Computed values

crystal; space group; case; functional; result; experiment
TaS2; -; Cl substituting for S in a sheet, 1 in 24; PBEsol; "lattice parameter along the a axis 3.340 angstrom; thickness d from the bottommost to the topmost atom 3.251 angstrom; average distance from the dopant site to its 3 nearest neighbors 2.657 angstrom; ΔA_atom/A_atom 0.724 %"; -
tetragonal hafnia; -; (001) biaxial strain, ε_∥ = -3%; PBE; "lattice parameter along the a axis 3.481 angstrom; c-axis lattice parameter 5.342 angstrom"; -
cubic WAl12; Im-3; -; PBE; lattice parameter along the a axis 7.592 angstrom; a = 7.58 Å (WAl12 type)
Sc2InN3; P-3m1; Ti substituting for Sc (site 1 of 2), 1 in 12; PBE; "lattice parameter along the a axis 3.231 angstrom; c-axis lattice parameter 15.80 angstrom; average distance from the dopant site to its 6 nearest neighbors 2.173 angstrom; volume change per atom -1.007 %"; -